We ran PBEsol on As$_\text{Si}$ in fluorite-type nickel disilicide (substituted fraction x = 1/16) and found that its electronic density of states near the Fermi level (within about 0.4 eV) is 0.293 states/eV per atom.

When v$_\text{Cu}^{0}$ in Ba$_2$LaCu$_2$TlO$_7$ in Pmm2, no. 25 (26-atom supercell) is calculated with PBEsol, the electronic density of states near the Fermi level (within about 0.4 eV) is 0.315 states/eV per atom.

When N$_\text{i}^{0}$ in HfWN$_2$ in P$\bar{6}$m2, no. 187 (36-atom supercell) is calculated with r²SCAN, the electronic density of states near the Fermi level (within about 0.4 eV) is 0.100 states/eV per atom.

We ran PBEsol on Si$_5$C$_7$ in Cm, no. 8 and found that its electronic density of states near the Fermi level (within about 0.4 eV) is 0.096 states/eV per atom.

When Co$_3$PtGeSi$_3$ in R3, no. 146 is calculated with r²SCAN (remark: doubtful: the average over energy may be far from the value at the Fermi level itself, and can even change the other way), the electronic density of states near the Fermi level (within about 0.4 eV) is 0.359 states/eV per atom.

When Au$_\text{Cu}$ in Ag$_2$CuSn in Pmm2, no. 25 (Au doping level: 12.5%) is calculated with PBE+D3, the electronic density of states near the Fermi level (within about 0.4 eV) is 0.265 states/eV per atom.

When CoNiSi$_2$ in Pmc2$_1$, no. 26 is calculated with LDA, the electronic density of states near the Fermi level (within about 0.4 eV) is 0.349 states/eV per atom.

We ran r²SCAN on Co$_\text{Zr}^{0}$ in ZrCo$_2$ in Fd$\bar{3}$m, no. 227 (24-atom supercell) and found that its electronic density of states near the Fermi level (within about 0.4 eV) is 0.944 states/eV per atom, its DOS spin polarization near E$_F$ is -32.72 %, its total magnetization of the cell is 19.16 μ_B and its highest spin magnetic moment among all atomic sites is 1.750 μ_B.